Compound	Space group	Method	Bulk modulus [GPa]
Au$_{2}$GeTe	R$\bar{3}$m, #166	r2SCAN	91